Simulation summary

potassium magnesium hydride (KMgH₃) [Pm-3m]; hybrid DFT (HSE06); high-frequency dielectric constant: 3.32; optical refractive index: 1.82; Δn: 0.000; sub-bandgap reflectance: 0.085; optical polarizability: 6.62 Å³ per formula unit